DFT results

[rVV10] AsPSc2Se8 [No. 1] (remark: without LO-TO splitting): highest-frequency Γ mode without LO–TO splitting = 376 cm⁻¹
[r²SCAN] Bi3Cd3Ga3S2Se [No. 8] (remark: without LO-TO splitting): highest-frequency Γ mode without LO–TO splitting = 292 cm⁻¹
[EV93] Cs2PbSe2O8 [R-3m]: calculated electronic band gap = 4.1 eV
[GGA-PBEsol] As5GaIn6Sb2 [No. 160]: formation energy from the elements = -0.2 eV per atom